{"formula": "p(2×2) asymmetric-dimer model of clean Si(100)", "case": "one impact of a neutral 35 eV Ar atom, 0° incidence, aimed 0.1 Å from the midpoint of the widest opening between the uppermost atoms, line of flight 2.00 Å from a Si atom lying 1.4 Å beneath the top and 0.10 Å from another Si atom lying 2.7 Å beneath the top, T_slab = 0 K, depths below the topmost host atom (negative above)", "xc": "r²SCAN molecular dynamics", "remark": "one trajectory, not a mean", "instantaneous separation r between the projectile and its nearest neighbour at 1 fs [Å]": 3.79, "instantaneous separation r between the projectile and its nearest neighbour at 6 fs [Å]": 3.46, "instantaneous separation r between the projectile and its nearest neighbour at 11 fs [Å]": 3.06, "instantaneous separation r between the projectile and its nearest neighbour at 16.1 fs [Å]": 2.61, "instantaneous separation r between the projectile and its nearest neighbour at 21.3 fs [Å]": 2.26, "instantaneous separation r between the projectile and its nearest neighbour at 26.9 fs [Å]": 1.68}